Calculated properties

## lanthanum bismuth aluminum oxide (La2BiAlO6) (P4/mmm), at 3 GPa
PBEsol results
remark: doubtful
density of electronic states g(E) within roughly 0.2 eV on either side of the Fermi level: 0.303 states/eV per atom

## hafnium vanadium oxide (HfV3O8) (Cmmm)
PET-OMat-S (machine-learned potential) results
remark: without LO-TO splitting
highest-frequency Γ mode without LO–TO splitting: 778 cm^-1

## Mo-Re compound Mo4Re (C2/m), +1% biaxial strain in the (001) plane
PBEsol results
unit-cell edge length a: 12.98 Å
unit cell dimension b: 4.453 Å
c: 2.681 Å
density ρ: 12.34 g cm⁻³
avg. NN distance rNN: 2.681 Å
minimum first-shell distance around Mo: 2.681 Å

## Ba2CoReO6 (I4/mmm), on the lattice of Sr2CoReO6
PBE results
avg. NN distance rNN: 2.101 Å
avg. NN distance at the Ba site (12 neighbors): 2.806 Å

## GeNi2Si (Pmn21)
PET-OMat-S (machine-learned potential) results
formation enthalpy: -0.38 eV per atom

## strontium tin titanium oxide (Sr2SnTiO6) (P4/mmm), started as P4/mmm
B3LYP results
calculated direct gap Eg,dir: 4.042 eV

## Cs2NaYCl6 (Fm-3m)
PBEsol results
average electron effective mass: 1.34 m0

## yttrium scandium niobium oxide (YScNb2O8) (P2), -0.75% biaxial strain in the (001) plane
PBEsol results
calculated VBM–CBM gap: 3.29 eV